Simulation summary

When Pb₂O₃ (dilead trioxide) (P2₁/c) (using the r²SCAN-relaxed structure) is calculated with G0W0@r²SCAN, the computed band gap is 2.21 eV. We ran PBE0 on red lead (Pb₃O₄) and found that its computed band gap is 2.85 eV. Experimentally, it has a band gap of 2.14 eV (red lead). When K4Nb6O17 (Pna21) (on the r2SCAN structure) is calculated with HSE06, the computed band gap is 4.31 eV. In the lab, K4Nb6O17 (Pna21) shows a band gap of 3.4 eV (layered structure). When Rb₂AgVS₄ (rubidium silver vanadium sulfide) (Fddd) is calculated with r²SCAN0, the computed band gap is 3.33 eV.